Calculated properties

1. MoF5* → MoF4* + F* on H-precovered, Si-terminated tetragonal MoSi2(112) (7.3 H/nm²), cell cross-section 1.24 nm^2: rev-vdW-DF2 (remark: this method missed its lab check on clean surfaces' barriers; the surface itself rearranges; the layer rearranges into a higher form than its reference, and a lower one may exist; no saddle, as the path falls straight to the products; further bonds break past the saddle) energy barrier of the proposed pathway from the adsorbed reactant 0.06 eV
2. the reaction RhH(PF3)3* → RhH(PF3)2* + PF3* on Rh(111): rev-vdW-DF2 (remark: this method missed its lab check; no saddle was found on the path) energy barrier of the proposed pathway from the adsorbed reactant 0.02 eV